When TlSnSbO6 [P312] is calculated with r²SCAN, the mass density is 7.77 g cm⁻³ and the cohesive energy per atom is 4.19 eV per atom.